First-principles data

Hf2Zr3N4 (P-3m1), (10-11) surface, 8.2 Å film
functional: LDA
density of states N(E) averaged over approximately EF ± 0.2 eV: 0.448 states/eV per atom

Bi4Sb2Se3Te6 (P3m1), neutral Sb-on-Bi antisite (site 2 of 4), 45-atom cell, from the pure elements
functional: r²SCAN+D3(BJ)
defect formation enthalpy ΔHf: 0.36 eV

La₃Pd (Cmcm, orthorhombic), (110) slab, 11.0 Å thick film
functional: r²SCAN+SOC
work function: 2.66 eV

Hf3SSe2Te3 (R3), sheet, 2 layers
functional: rev-vdW-DF2
remark: doubtful
work function: 4.94 eV

YNi₃AlB (P6/mmm, hexagonal), neutral Ni vacancy defect (VNi), 36-atom supercell
functional: PBEsol
density of states N(E) averaged over approximately EF ± 0.4 eV: 0.578 states/eV per atom

Mg2B (P-3m1), (11-20) surface, 7.8 Å film
functional: PBEsol
specific surface energy: 1.24 J m⁻²

In3S4 (I41/amd), Pb substituting for In (6-fold site), 1 in 12
functional: PBEsol
substitution energy E_sub: -0.01 eV

Tl₂O (thallous oxide) (R-3m, rhombohedral)
functional: rev-vdW-DF2
directionally averaged hole effective mass (harmonic mean): 0.177 mₑ